With EAM (force field), we obtain for Fe6PdPt (P4/mmm) an elastic constant C44 of 82.72 GPa.
Calculations on Si2CGe (R3m, rhombohedral) with r2SCAN+rVV10 yield a density of states at the Fermi level of 0.166 states/eV per atom and a mean Fermi velocity of 6.700 10⁵ m/s.
Calculations on MgZn4O5 (R-3m, rhombohedral) (-1.5% biaxial strain parallel to (0001)) with rigid-ion Morse (force field) yield an energy relative to the unstrained cell of 5.111 meV/atom and a mean in-plane stress, positive in tension of -6.155 GPa.
Calculations on PdSe (P63/mmc, hexagonal) with SevenNet-l3i5 (machine-learned potential) yield an energy relative to the P42/m structure of 74.23 meV/atom.
Calculations on Al2SiO5 (Pnnm, orthorhombic) (-2.25% biaxial strain parallel to (001)) with MACE-MPA-0 (machine-learned potential) yield an energy relative to the unstrained cell of 9.120 meV/atom and a mean in-plane stress, positive in tension of -6.048 GPa.
With DFT-PBE, we obtain for Ta3Mn2B (P4132, cubic) a volume of 14.8 Å³ per atom.
Calculations on WGeSi (I4mm, tetragonal) (+0.75% biaxial strain parallel to (100)) with PBE+SOC yield a density of states within about 0.2 eV of the Fermi level of 0.176 states/eV per atom and a mean Fermi velocity of 4.622 10⁵ m/s.
With SCAN, we obtain for scheelite-type YCrO4 (+1% biaxial strain parallel to (001)) a magnetic moment of 0.17 μB per atom.
With SCAN, we obtain for TiSiC2 (P63mc, hexagonal) (-0.8% biaxial strain parallel to (11-20)) (remark: doubtful) a hole mass (harmonic mean over directions) of 1.487 m_e.
With DFT-PBEsol, we obtain for Y2InN3 (I4/mmm) a calculated smallest direct gap of 0.699 eV.
With SevenNet-0+D3(BJ) (machine-learned potential), we obtain for Ce3ZrO8 (P4/mmm, tetragonal) (initial space group P-4m2) a volume of 12.8 Å³ per atom.
With RPBE, we obtain for Hf3ZrO8 (P-4m2, tetragonal) a volume of 11.7 Å³ per atom.